VNiSi in F-43m, (110) surface, 5.7 Å film by DFT (PBEsol) => net spin moment 0.09 μ_B/atom